DFT results

CaRe2O8 in P-3m1; HSE; computed minimum direct band gap 5.79 eV
rhombohedral UCaO4; r²SCAN+rVV10; magnetic moment 0.00 μ_B/atom
TlRb2H3S3 in #8; a calculation of effective masses (r²SCAN on HSE06's structure, without spin-orbit coupling); mh* along the lightest direction 0.43 m_e; VB1–VB2 splitting at the VBM 0.83 eV; minimum energy separation to the next conduction band for states near the CBM 1.08 eV; minimum splitting between the top two valence bands near the VBM 0.72 eV
MgP2O6 in C2, compare: structure; LDA against the same structure; LDA energy relative to the lower-energy structure reported for its trial 68 meV atom⁻¹